Computed values

| Crystal | Case | Method | Remark | per-cell infrared absorption intensity for light polarized normal to the surface [km/mol] |
|---|---|---|---|---|
| amorphous SiO2 surface with 4.1 OH groups per nm² | band of the antisymmetric C-H stretch of CH2 bonded to two C (2 modes per cell) at the reacting site after the step O-H* + SiMe3(NC4H8) → O-SiMe2(NC4H8)* + CH4, 1.5 nm² per periodic cell | rev-vdW-DF2 | not checked against measurements; one small patch, and a learned potential made the glass; the product may have lower forms | 8.6 |